Al in place of one Si atom in the top plane of the Mo/Si-terminated tetragonal MoSi2(110) surface was studied in RPBE on rescaled rev-vdW-DF2 geometries (remark: the same calculation in rev-vdW-DF2 missed its lab check on pure metals), where its substitution energy (Al taken from solid Al, Si returned to solid Si) equals -0.22 eV and its segregation energy (from the like site 4.5 Å deep, negative if this site is favored) equals -0.39 eV.